Calculated properties

hexagonal HfB2 (hafnium diboride) (P6/mmm), dissolved Re, chemical potentials bounded by the elemental phases or spontaneous vacancy formation, competing compounds not considered by PBEsol on r²SCAN geometries (remark: not checked against measurements; may not be converged with the cell's size; this route is in doubt) → equilibrium activation energy for diffusion by the interstitial mechanism, relative to its most stable site (Hf-rich limit) 10.96 eV, equilibrium activation energy for diffusion by the interstitial mechanism, relative to its most stable site (B-rich limit) 14.19 eV
a-InGaZnO4 functionalized with OH at 6.9 groups/nm², Ti atom (in C6H14O2Ti; bonded to 2 O, and to 2 O of the surface) of the adsorbed product of the step O-H* + O-Ti(OiPr)3* → (O)2Ti(OiPr)2* + iPrOH (earlier: Ti(OiPr)4 binds at O-H and loses OiPr as iPrOH), coverage = 0.86/nm2 by r²SCAN on r²SCAN+rVV10 geometries (remark: one small patch, and a learned potential made the glass; the surface is metastable, as it has a lower form; the product may have lower forms) → net Bader charge of the titanium atom in the ground state 2.22 e, Bader charge of Ti with the core hole (hole charge included) 2.02 e, screening electrons gained by the adsorbate with the core hole (Bader count, which overstates charge transfer) 0.61
amorphous In-Zn oxide (In:Zn = 1:2), O atom (bonded to 2 In and 1 Zn at 1.95 to 2.13 Å), defect-free, quenched sample 4 by HSE06 on r²SCAN geometries (remark: such values missed their lab check; a learned potential made the glass) → C_Q(¹⁷O) 3.18 MHz
atomic Al adsorbed on Al/Cu-terminated η2-CuAl(001) (axes b < c < a) by RPBE//rev-vdW-DF2 (remark: the same calculation in rev-vdW-DF2 missed its lab check) → formation energy referenced to solid Al 0.23 eV
dimerized Si(100) slab (2×1 reconstruction, one terminal H per dimer atom), band of the skeletal bend at CH bonded to two C (the higher in wavenumber of 2 such; one mode per cell) at the reacting site after the step Si-H* + CoCp2 → Si-C5H5* + CoH(C5H5), 1.2 nm² supercell by r²SCAN+rVV10 (remark: not checked against measurements; the product may have lower forms) → IR intensity per cell with the field normal to the surface 0.2 km/mol
hydrogen-terminated germanium (111) with one Ge-H bond per top-layer atom, etch step (*Ge)SiHF2 → *GeH + SiF2(g) (SiF2 leaving), 1.25 nm² supercell by HSE06-D3(BJ)//r²SCAN+rVV10 with a CCSD(T) cluster correction (remark: r2SCAN+rVV10 missed its lab check on barriers) → energy barrier 2.65 eV
InP (indium phosphide), point defect B_P, neutral defect with 2 unpaired electrons, concentration 1 × 10²⁰ cm⁻³ by PBEsol (partly with r²SCAN force constants) + T-matrix and Boltzmann transport (remark: the same calculation in r2SCAN missed its lab check; leaves out scattering by the defect's spin or reorientation; rough, as its electronic state depends on the k-points; sensitive to a small gap between the defect's levels) → mode-averaged phonon scattering rate at 0.5 THz due solely to defect-induced mass disorder 0.0018 ns⁻¹, mode-averaged phonon scattering rate at 1 THz due solely to defect-induced mass disorder 0.037 ns⁻¹, mode-averaged phonon scattering rate at 1.5 THz due solely to defect-induced mass disorder 0.36 ns⁻¹, mode-averaged phonon scattering rate at 2 THz due solely to defect-induced mass disorder 1.5 ns⁻¹, mode-averaged phonon scattering rate at 3 THz due solely to defect-induced mass disorder 0.22 ns⁻¹
amorphous In-Ga-Zn oxide (In:Ga:Zn = 10:1:1), In atom (bonded to 6 O at 2.12 to 2.50 Å) (the higher in coupling of 2 such), defect-free, quenched sample 6 by r2SCAN meta-GGA (remark: such values missed their lab check, which had only other elements; a learned potential made the glass) → ¹¹⁵In quadrupolar coupling constant C_Q 158 MHz, asymmetry parameter η of the electric field gradient tensor 0.79
amorphous form of In2O3, In atom (bonded to 6 O; 3.93 Å from the defect) at interstitial H (charge -1; as a hydroxyl; nearest metals In at 2.7 Å, In at 2.8 Å, In at 2.9 Å, In at 3.2 Å and In at 3.7 Å) by r2SCAN meta-GGA (remark: such values missed their lab check, which had only other elements; a learned potential made the glass; metals trap two of the electrons, and in HSE06 such forms are almost never as stable as charge +1) → ¹¹⁵In quadrupolar coupling constant C_Q 169 MHz, asymmetry parameter η of the electric field gradient tensor 0.67
Co(0001) slab, initially bare, with Cl surface coverage of 19.0 atoms per square nanometre, removal of one surface atom as CoCl3(g), surface unit cell of 0.63 nm² by r²SCAN+rVV10 (remark: not checked against measurements; a lower structure may exist; a rebuilt layer, which a real surface needn't reach; an upper bound) → energy required for removal at the least strongly held site found, any ligands being taken from the surface 2.52 eV
monoclinic hafnium oxide, (H_i–Sn_Hf) defect complex, net magnetization 1 μB (q = 0), 0 μB (q = -1), metastable geometry for q = -1 by DD-r²SCAN (remark: one charge is never the lowest (negative U); such barriers missed their lab check, and real ones can be far lower) → classical thermal barrier for electron capture from the 1D configuration-coordinate model, starting charge state 0 0.17 eV, non-radiative electron-capture barrier by Marcus theory, starting from charge state 0 0.11 eV
nitrogen substituting for oxygen in amorphous gallium zinc oxide with Ga:Zn = 2:1, site-averaged value by HSE06 hybrid DFT (remark: a learned potential made the glass; not checked against measurements, and a related check on crystals missed; a single hole may be bound too weakly) → effective correlation energy U 0.09 eV